DFT results

1. gas-phase loss of neutral bis(trimethylsilyl)amido from SiCl3(hmds) on electron-impact ionization, giving SiCl3⁺ and 2 e⁻, hmds: bis(trimethylsilyl)amido: B2GP-PLYP-D3(BJ)//ωB97X-D3(BJ) (remark: not checked against measurements) E_th (thermochemical, 0 K) 12.75 eV
2. gas-phase dissociative ionization e⁻ + RhCp(vtms)(CO) → RhCp(CO) + SiMe3(vinyl)⁺ + 2 e⁻, vtms: vinyltrimethylsilane: r2SCAN-D4//ωB97X-D3(BJ) (remark: not checked against measurements; a ground state's spin is unsure) E_th (thermochemical, 0 K) 11.00 eV